Computed values

When the antimony–nitrogen complex (Sb_Si–Nᵢ) in diamond cubic Si (space group Fd3̄m) (lowest-energy structure taken separately for each charge) is calculated with HSE06, the transition level above valence band (+2/+1) is 0.17 eV, the pressure coefficient of the transition level's height above the valence band (+2/+1) is -10 meV/GPa and the pressure coefficient of the transition level's depth below the conduction band (+2/+1) is -8 meV/GPa.
When nickel in an interstitial position (Niᵢ) in C-type Dy₂O₃ is calculated with DD-RSH-CAM (remark: a lower state may be missing; less sure for a partly filled d or f shell; the carriers may be the host's own; a charge may not be stable; the host's gap may be too wide; this method missed its lab check), the transition level above valence band (+4/+2) is 0.46 eV and the transition level below conduction band (+4/+2) is 6.26 eV.
When an extra Mn atom in amorphous Si3N4 (mean over cells' lowest sites) is calculated with PBEsol on r2SCAN geometries (remark: not checked against measurements; a learned potential made the glass; the guest binds to a flaw of the glass in some cells; charge or spin leaves the guest in some cells; this method may prefer other sites; inside a band), the transition level above valence band (+3/+2) is -0.14 eV.
We ran G0W0@r2SCAN + r2SCAN relaxation energies on boron on the oxygen site (B_O) in cubic La₂O₃ (remark: r2SCAN misplaces the host's 4f levels; a charge may not be stable; the host's gap may be too narrow; not converged with the cell's size; not checked against measurements) and found that its transition level above valence band (+4/+3) is 3.35 eV and its transition level above valence band (-2/-3) is 5.04 eV.
We ran r2SCAN on the chlorine–indium complex (Cl_Se–In_Zn) in zinc-blende ZnSe (space group F4̄3m) (lowest-energy structure taken separately for each charge) (remark: the pair may not be bound; not checked against measurements) and found that its transition level above valence band (+2/0) is 1.22 eV, its pressure coefficient of the transition level's height above the valence band (+2/0) is -35 meV/GPa and its pressure coefficient of the transition level's depth below the conduction band (+2/0) is 101 meV/GPa.
When Al_ads on the S surface of free-standing monolayer 2H-WSSe (Janus) is calculated with r2SCAN+rVV10 with spin–orbit coupling (remark: depends on the cell's size; such values missed their lab check), the transition level above valence band (0/-1) is 2.02 eV, the transition level below conduction band (0/-1) is -0.44 eV and the transition level relative to the vacuum level (0/-1) is -3.40 eV.
We ran r2SCAN with HSE06 band edges on interstitial P in MgAl2O4 spinel (space group Fd-3m) (remark: a lower state may be missing; the host's gap may be too narrow) and found that its transition level above valence band (0/-1) is 5.21 eV and its transition level below conduction band (0/-1) is 1.97 eV.
When a vacancy on the zirconium sublattice (V_Zr) in zircon-type ZrSiO₄ (net spin moment: 0 μB for charge -2, 1 μB for charge -3) is calculated with HSE06 (remark: one charge is never the lowest (negative U)), the transition level above valence band (-2/-3) is 2.29 eV and the transition level below conduction band (-2/-3) is 4.17 eV.
When interstitial O in zinc-blende ZnS (space group F-43m) is calculated with r2SCAN with HSE06 band edges (remark: a lower state may be missing; the host's gap may be too narrow), the transition level above valence band (+1/0) is 0.50 eV, the transition level below conduction band (+1/0) is 2.88 eV, the transition level above valence band (0/-2) is 2.23 eV and the transition level below conduction band (0/-2) is 1.14 eV.
We ran HSE06 on O-site N in amorphous Ga-Zn mixed oxide ([Ga]:[Zn] = 2:1) (mean value from 6 sites with 3 Ga surrounding the replaced O) (remark: a learned potential made the glass; not checked against measurements, and a related check on crystals missed) and found that its transition level above valence band (+1/-1) is 1.50 eV.
We ran DD-RSH-CAM on palladium in an interstitial position (Pdᵢ) in rhombohedral Bi₂Se₃ (remark: a lower state may be missing; spin-orbit coupling matters here, and is left out; less sure for a partly filled d or f shell; this method missed its lab check) and found that its transition level above valence band (+1/0) is 0.56 eV and its transition level below conduction band (+1/0) is 0.18 eV.
We ran HISS on Co on Sn's site in rutile SnO2 (space group P42/mnm) (net spin 2 μB at charge +1 and 1 μB at charge 0) (remark: the spin is unsure; this method missed its lab check) and found that its transition level above valence band (+1/0) is 0.99 eV and its transition level below conduction band (+1/0) is 3.06 eV.
We ran r2SCAN on titanium on the silicon site (Ti_Si) in sinoite (Si₂N₂O) (net magnetization 2 μB (q = -2), 1 μB (q = -3), metastable geometry for q = -2) (remark: one charge is never the lowest (negative U); this method missed its lab check) and found that its transition level above valence band (-2/-3) is 3.32 eV and its transition level below conduction band (-2/-3) is 2.31 eV.
When the tin–nitrogen complex (Sn_Ga–Nᵢ) in wurtzite GaN (space group P6₃mc) (lowest-energy structure taken separately for each charge) is calculated with DD-r2SCAN (remark: the pair may not be bound; not checked against measurements), the transition level above valence band (+2/+1) is 1.56 eV, the pressure coefficient of the transition level's height above the valence band (+2/+1) is -8 meV/GPa and the pressure coefficient of the transition level's depth below the conduction band (+2/+1) is 46 meV/GPa.
When the nitrogen–hydrogen complex (N_O–Hᵢ) in beta-Ga₂O₃ (space group C2/m) (3-coordinate O site, mean O–Ga bond length 1.87 Å, spin-only moments 1 μB (charge +1) and 0 μB (charge 0), charge 0 in a higher-lying local minimum) is calculated with DD-r2SCAN (remark: one charge is never the lowest (negative U)), the transition level above valence band (+1/0) is 3.48 eV and the transition level below conduction band (+1/0) is 2.06 eV.
We ran HSE06 on nitrogen on the oxygen site (N_O) in c-In₂O₃ (remark: an unsure finite-size correction; the host's gap may be too narrow; not checked against measurements) and found that its transition level above valence band (+5/+3) is 0.78 eV and its transition level below conduction band (+5/+3) is 1.82 eV.